SiO2 on Si(110), Si atom (bonded to 4 Si at 2.35 to 2.36 Å; 3.0 Å from the defect's centre; 6.5 Å into the Si from the interface) at interstitial H (charge +1; 7.6 Å into the Si from the interface) in a stack; HSE06 (remark: one small model of the interface); intrinsic-atomic-orbital (IAO) charge of Si (ground state) 0.00 e
SiO2 on the polar faces of 4H-SiC, Si atom (bonded to 4 O at 1.61 to 1.63 Å; 4.7 Å into the amorphous SiO2 from the interface at the C face (000-1) of 4H-SiC) in a stack; HSE06 (remark: one small model of the interface); intrinsic-atomic-orbital (IAO) charge of Si (ground state) 1.85 e
La-doped HfO$_2$/SiO$_2$ gate stack on Si(001), Si atom (bonded to 2 O at 1.63 to 1.65 Å and 2 Si at 2.33 to 2.44 Å; 0.4 Å into the Si from the Si/SiO2 interface at the channel's lower face) in a stack; HSE06 (remark: one small model of the interface); intrinsic-atomic-orbital (IAO) charge of Si (ground state) 1.08 e